First-principles data

Calculations on a hydroxyl's H at interstitial H (charge -1; with two electrons trapped on metals) in In-Ga-Zn oxide (amorphous, 5:1:3 metal atomic ratio) with LAK on r2SCAN geometries (remark: such values missed their lab check, which had only other elements; a learned potential made the glass; most sites may ionize in a larger cell; some sites aren't minima in HSE06; most sites include a lasting rearrangement of the glass; most sites are probably less stable than at charge +1) yield a mean abs(C_Q) for ²H over 16 sites of 0.199 MHz, a minimum magnitude of the ²H quadrupolar coupling constant C_Q over 16 sites of 0.060 MHz, an upper end of the range of ²H C_Q magnitudes at 16 sites of 0.275 MHz, a standard deviation (1σ) of the magnitude of the ²H quadrupolar coupling constant C_Q over 16 sites of 0.055 MHz, an average absolute value of C_Q(²H) across the 6 O–H sites whose O has 2 In and 1 Zn bonded neighbors of 0.208 MHz and a size of the quadrupole coupling C_Q of ²H (mean over the 3 sites where its O is bonded to 3 In) of 0.224 MHz. With LAK on r2SCAN geometries, we obtain for an H on metal at an O vacancy holding one H (charge +1) in In-Ga-Zn oxide (amorphous, 3:1:2 metal atomic ratio) (remark: such values missed their lab check, which had only other elements; a learned potential made the glass; some sites aren't minima in HSE06; some sites include a lasting rearrangement of the glass) a mean abs(C_Q) for ²H over 19 sites of 0.053 MHz, a minimum magnitude of the ²H quadrupolar coupling constant C_Q over 19 sites of 0.033 MHz, an upper end of the range of ²H C_Q magnitudes at 19 sites of 0.076 MHz, a standard deviation (1σ) of the magnitude of the ²H quadrupolar coupling constant C_Q over 19 sites of 0.012 MHz, a size of the quadrupole coupling C_Q of ²H (mean over the 4 sites where it's bonded to 2 In) of 0.057 MHz and a size of the quadrupole coupling C_Q of ²H (mean over the 3 sites where it's bonded to 3 In) of 0.044 MHz. Calculations on a hydroxyl's H at interstitial H (charge -1; with two electrons trapped on metals) in amorphous In-Ga-Zn oxide (In:Ga:Zn = 4:2:3) with HSE06 on r2SCAN geometries (remark: such values missed their lab check, which had only other elements; a learned potential made the glass; most sites may ionize in a larger cell; some sites include a lasting rearrangement of the glass; most sites are probably less stable than at charge +1) yield an average absolute value of C_Q(²H) across the 5 O–H sites whose O has 2 In and 1 Zn bonded neighbors of 0.236 MHz, a size of the quadrupole coupling C_Q of ²H (mean over the 3 sites where its O is bonded to 3 In) of 0.225 MHz and an average absolute value of C_Q(²H) across the 4 O–H sites whose O has 1 In and 2 Zn bonded neighbors of 0.255 MHz. With LAK on r2SCAN geometries, we obtain for an H on metal at an O vacancy holding two H (charge 0) in In-Ga-Zn oxide (amorphous, 1:4:1 metal atomic ratio) (remark: such values missed their lab check, which had only other elements; a learned potential made the glass) a mean abs(C_Q) for ²H over 4 sites of 0.083 MHz, a minimum magnitude of the ²H quadrupolar coupling constant C_Q over 4 sites of 0.072 MHz, an upper end of the range of ²H C_Q magnitudes at 4 sites of 0.100 MHz and a standard deviation (1σ) of the magnitude of the ²H quadrupolar coupling constant C_Q over 4 sites of 0.013 MHz. With HSE06 on r2SCAN geometries, we obtain for an H on metal at an O vacancy holding one H (charge -1; with two electrons trapped on metals) in amorphous InGaO_x (In/Ga = 1/1) (remark: such values missed their lab check, which had only other elements; a learned potential made the glass; some sites may ionize in a larger cell; most sites are probably less stable than at charge +1) a mean abs(C_Q) for ²H over 10 sites of 0.073 MHz, a minimum magnitude of the ²H quadrupolar coupling constant C_Q over 10 sites of 0.050 MHz, an upper end of the range of ²H C_Q magnitudes at 10 sites of 0.096 MHz and a standard deviation (1σ) of the magnitude of the ²H quadrupolar coupling constant C_Q over 10 sites of 0.015 MHz. With LAK on r2SCAN geometries, we obtain for an H on metal at an O vacancy holding one H (charge +1) in In-Ga-Zn oxide (amorphous, 4:1:1 metal atomic ratio) (remark: such values missed their lab check, which had only other elements; a learned potential made the glass; some sites include a lasting rearrangement of the glass) a mean abs(C_Q) for ²H over 12 sites of 0.044 MHz, a minimum magnitude of the ²H quadrupolar coupling constant C_Q over 12 sites of 0.016 MHz, an upper end of the range of ²H C_Q magnitudes at 12 sites of 0.080 MHz and a standard deviation (1σ) of the magnitude of the ²H quadrupolar coupling constant C_Q over 12 sites of 0.020 MHz. With HSE06 on r2SCAN geometries, we obtain for an H on metal at interstitial H (charge -1) in amorphous In-Ga-Zn oxide (In:Ga:Zn = 1:3:2) (remark: such values missed their lab check, which had only other elements; a learned potential made the glass; some sites aren't minima in HSE06; some sites include a lasting rearrangement of the glass; most sites probably have a lower form) a mean abs(C_Q) for ²H over 20 sites of 0.064 MHz, a minimum magnitude of the ²H quadrupolar coupling constant C_Q over 20 sites of 0.036 MHz, an upper end of the range of ²H C_Q magnitudes at 20 sites of 0.088 MHz, a standard deviation (1σ) of the magnitude of the ²H quadrupolar coupling constant C_Q over 20 sites of 0.015 MHz, a size of the quadrupole coupling C_Q of ²H (mean over the 4 sites where it's bonded to 1 Ga) of 0.074 MHz and a size of the quadrupole coupling C_Q of ²H (mean over the 3 sites where it's bonded to 1 Ga and 1 Zn) of 0.069 MHz. With r²SCAN, we obtain for a hydroxyl's H at an O vacancy holding two H (charge +2) in amorphous InGaZnO4 with a low mass density of 5.24 g cm⁻³ (remark: such values missed their lab check, which had only other elements; a learned potential made the glass; some sites include a lasting rearrangement of the glass) a mean abs(C_Q) for ²H over 8 sites of 0.263 MHz, a minimum magnitude of the ²H quadrupolar coupling constant C_Q over 8 sites of 0.180 MHz, an upper end of the range of ²H C_Q magnitudes at 8 sites of 0.310 MHz and a standard deviation (1σ) of the magnitude of the ²H quadrupolar coupling constant C_Q over 8 sites of 0.045 MHz. Calculations on an H on metal at an O vacancy holding two H (charge +2) in amorphous In-Ga-Zn oxide (In:Ga:Zn = 1:2:1) with r²SCAN (remark: such values missed their lab check, which had only other elements; a learned potential made the glass; some sites include a lasting rearrangement of the glass) yield a mean abs(C_Q) for ²H over 4 sites of 0.056 MHz, a minimum magnitude of the ²H quadrupolar coupling constant C_Q over 4 sites of 0.046 MHz, an upper end of the range of ²H C_Q magnitudes at 4 sites of 0.079 MHz and a standard deviation (1σ) of the magnitude of the ²H quadrupolar coupling constant C_Q over 4 sites of 0.015 MHz. Calculations on an H on metal at interstitial H (charge -1) in In-Ga-Zn oxide (amorphous, 2:1:3 metal atomic ratio) with LAK on r2SCAN geometries (remark: such values missed their lab check, which had only other elements; a learned potential made the glass; some sites aren't minima in HSE06; some sites include a lasting rearrangement of the glass; most sites probably have a lower form) yield a mean abs(C_Q) for ²H over 8 sites of 0.067 MHz, a minimum magnitude of the ²H quadrupolar coupling constant C_Q over 8 sites of 0.045 MHz, an upper end of the range of ²H C_Q magnitudes at 8 sites of 0.095 MHz and a standard deviation (1σ) of the magnitude of the ²H quadrupolar coupling constant C_Q over 8 sites of 0.017 MHz. Calculations on an H on metal at an O vacancy holding one H (charge -1; with two electrons trapped on metals) in In-Ga-Zn oxide (amorphous, 1:1:4 metal atomic ratio) with LAK on r2SCAN geometries (remark: such values missed their lab check, which had only other elements; a learned potential made the glass; most sites may ionize in a larger cell; some sites include a lasting rearrangement of the glass; most sites are probably less stable than at charge +1) yield a mean abs(C_Q) for ²H over 12 sites of 0.064 MHz, a minimum magnitude of the ²H quadrupolar coupling constant C_Q over 12 sites of 0.049 MHz, an upper end of the range of ²H C_Q magnitudes at 12 sites of 0.085 MHz, a standard deviation (1σ) of the magnitude of the ²H quadrupolar coupling constant C_Q over 12 sites of 0.013 MHz, a size of the quadrupole coupling C_Q of ²H (mean over the 3 sites where it's bonded to 1 Ga and 1 Zn) of 0.066 MHz and a size of the quadrupole coupling C_Q of ²H (mean over the 5 sites where it's bonded to 2 Zn) of 0.064 MHz. With HSE06 on r2SCAN geometries, we obtain for a hydroxyl's H at interstitial H (charge -1; with two electrons trapped on metals) in In-Ga-Zn oxide (amorphous, 5:1:6 metal atomic ratio) (remark: such values missed their lab check, which had only other elements; a learned potential made the glass; most sites may ionize in a larger cell; some sites aren't minima in HSE06; most sites include a lasting rearrangement of the glass; most sites are probably less stable than at charge +1) a mean abs(C_Q) for ²H over 16 sites of 0.242 MHz, a minimum magnitude of the ²H quadrupolar coupling constant C_Q over 16 sites of 0.153 MHz, an upper end of the range of ²H C_Q magnitudes at 16 sites of 0.293 MHz, a standard deviation (1σ) of the magnitude of the ²H quadrupolar coupling constant C_Q over 16 sites of 0.043 MHz, an average absolute value of C_Q(²H) across the 4 O–H sites whose O has 2 In and 1 Zn bonded neighbors of 0.250 MHz and an average absolute value of C_Q(²H) across the 5 O–H sites whose O has 1 In and 1 Zn bonded neighbors of 0.237 MHz. Calculations on a hydroxyl's H at interstitial H (charge -1; with two electrons trapped on metals) in amorphous InZnO_x (In/Zn = 2/1) with LAK on r2SCAN geometries (remark: such values missed their lab check, which had only other elements; a learned potential made the glass; most sites may ionize in a larger cell; some sites aren't minima in HSE06; most sites include a lasting rearrangement of the glass; most sites are probably less stable than at charge +1) yield a mean abs(C_Q) for ²H over 8 sites of 0.243 MHz, a minimum magnitude of the ²H quadrupolar coupling constant C_Q over 8 sites of 0.194 MHz, an upper end of the range of ²H C_Q magnitudes at 8 sites of 0.293 MHz and a standard deviation (1σ) of the magnitude of the ²H quadrupolar coupling constant C_Q over 8 sites of 0.032 MHz. Calculations on a hydroxyl's H at interstitial H (charge -1; with two electrons trapped on metals) in amorphous In-Ga-Zn oxide (In:Ga:Zn = 1:3:6) with r²SCAN (remark: such values missed their lab check, which had only other elements; a learned potential made the glass; some sites may ionize in a larger cell; some sites include a lasting rearrangement of the glass; most sites are probably less stable than at charge +1) yield a mean abs(C_Q) for ²H over 16 sites of 0.247 MHz, a minimum magnitude of the ²H quadrupolar coupling constant C_Q over 16 sites of 0.185 MHz, an upper end of the range of ²H C_Q magnitudes at 16 sites of 0.302 MHz, a standard deviation (1σ) of the magnitude of the ²H quadrupolar coupling constant C_Q over 16 sites of 0.037 MHz, an average absolute value of C_Q(²H) across the 6 O–H sites whose O has 1 Ga and 2 Zn bonded neighbors of 0.239 MHz and a size of the quadrupole coupling C_Q of ²H (mean over the 3 sites where its O is bonded to 2 Zn) of 0.247 MHz. With LAK on r2SCAN geometries, we obtain for an H on metal at interstitial H (charge -1) in amorphous In-Ga-Zn oxide (In:Ga:Zn = 3:1:1) (remark: such values missed their lab check, which had only other elements; a learned potential made the glass; most sites include a lasting rearrangement of the glass; most sites probably have a lower form) a size of the quadrupole coupling C_Q of ²H (mean over the 4 sites where it's bonded to 1 In and 1 Zn) of 0.051 MHz. With HSE06 on r2SCAN geometries, we obtain for a hydroxyl's H at interstitial H (charge -1; with two electrons trapped on metals) in amorphous In-Ga-Zn oxide (In:Ga:Zn = 2:2:1) (remark: such values missed their lab check, which had only other elements; a learned potential made the glass; some sites may ionize in a larger cell; some sites aren't minima in HSE06; some sites include a lasting rearrangement of the glass; most sites are probably less stable than at charge +1) a mean abs(C_Q) for ²H over 32 sites of 0.237 MHz, a minimum magnitude of the ²H quadrupolar coupling constant C_Q over 32 sites of 0.115 MHz, an upper end of the range of ²H C_Q magnitudes at 32 sites of 0.313 MHz, a standard deviation (1σ) of the magnitude of the ²H quadrupolar coupling constant C_Q over 32 sites of 0.043 MHz, a size of the quadrupole coupling C_Q of ²H (mean over the 4 sites where its O is bonded to 2 In) of 0.246 MHz and an average absolute value of C_Q(²H) across the 4 O–H sites whose O has 2 In and 1 Ga bonded neighbors of 0.250 MHz.